Simulation summary

Ta-doped ZnO (P63mc, 2.78% of Zn sites substituted, 1.2×10²¹ cm⁻³) (periodic array of neutral dopants, at the undoped r2SCAN lattice, site symmetry 3m, no spin-orbit coupling) was studied in LAK on r2SCAN geometries (remark: not checked against measurements; its carriers are neither clearly free nor bound), where its computed VBM-referenced mean energy of the in-gap impurity band (IB) equals 1.37 eV, its computed lower edge of the impurity band (IB) in the bandgap relative to EV equals 0.89 eV, its computed in-gap impurity band maximum above the valence band edge equals 1.49 eV, its occupancy of the in-gap impurity band equals 100 %, its dopant (Ta) contribution to the in-gap defect band equals 3 % and its degree of localisation of the in-gap impurity band on the atoms neighbouring Ta equals 2 %.
wurtzite AlN with Be on 8.33% of the cation sites and O on 8.33% of the anion sites (stress-free, one quasi-random Al44Be4N44O4 cell, lowest unconstrained path found for polarization reversal in 48 formula units) was studied in PBEsol (remark: not checked against measurements), where its activation barrier for ferroelectric switching equals 80.3 meV per formula unit.
Mo((CH3)3CN)2(N(CH3)2) adsorbed on Mo/N-terminated β-Mo2N(001) was studied in RPBE//rev-vdW-DF2 (remark: the same calculation in rev-vdW-DF2 missed its lab check; the program warned about an electronic state), where its E_form using solid Mo and CH4, NH3 and H2 gases as references equals 9.37 eV.
Ag on N's site in TiN [Fm-3m] was studied in RPBE on r2SCAN geometries (remark: not checked against measurements), where its defect formation energy of dissolved Ag, chemical potentials set by bulk Ag and N2 equals 7.87 eV.
gaseous TiHCl2 (name: dichlorohydridotitanium) was studied in binary-encounter-Bethe (BEB) theory on Hartree-Fock orbitals with an ωB97M-V threshold (remark: not checked against measurements; Hartree-Fock's electronic state may differ from DFT's), where its maximum of the total ionization cross section σ_ion(E) for electron collisions equals 9.80 Å² and its E(σ_max) for electron-impact ionization equals 72 eV.
the hcp Ru(0001) / I4/mmm Al4Ca(100) junction (listed from the bottom up, matched at 29:4 surface cells, strained by up to 2.2%, each crystal's close-packed rows turned from the last one's by 9°) was studied in r2SCAN + Landauer transport (remark: this method missed its lab check on sharp joins of pure metals; an idealized interface), where its ASR (area-specific resistance) equals 2.70 fΩ m², its mean probability of electron backscattering into the lower Ru for incidence from that side equals 85.6 %, its R̄ for electrons incident from the upper Al4Ca equals 44.1 % and its Landauer conductance per unit area equals 0.2399 ×10¹⁵ S/m².
Within r2SCAN+SOC, NiAs-type SnIr [P6_3/mmc] (remark: not checked against measurements) is found to have an areal ballistic conductance for transport normal to the (0001) plane of 0.578 ×10¹⁵ S/m², an areal ballistic conductance for transport normal to the (10-10) plane of 0.718 ×10¹⁵ S/m², an areal ballistic conductance for transport normal to the (11-20) plane of 0.704 ×10¹⁵ S/m², an areal ballistic conductance for transport normal to the (10-11) plane of 0.671 ×10¹⁵ S/m² and a ballistic conductance per area, mean over all planes of 0.656 ×10¹⁵ S/m².
Within harmonic transition-state theory on rev-vdW-DF2, the H-transfer step H2O2(ad) + hfac(ad) → OOH(ad) + hfacH(ad) on the (111) facet of Ir (Hhfac: hexafluoroacetylacetone (enol), hfac: hexafluoroacetylacetonate) (remark: this method missed its lab check on barriers; a lower minimum lies just before the saddle) is found to have a log10 of the forward rate constant in s⁻¹ at 200 °C, per site at unit coverages of 13.0, a log10 of the forward rate constant in s⁻¹ at 300 °C, per site at unit coverages of 13.1 and a log10 of the forward rate constant in s⁻¹ at 400 °C, per site at unit coverages of 13.1.